First-principles data

| Crystal | Case | Theory | d_min(N_molecule–Ru_surface) [Å] | sum of the Bader net atomic charges over the adsorbed molecule [e] |
|---|---|---|---|---|
| Ru(0001) with 1 ML of H in fcc hollow sites | aniline adsorbed, 1.01 nm² of surface per supercell | r²SCAN+rVV10 | 3.54 | 0.11 |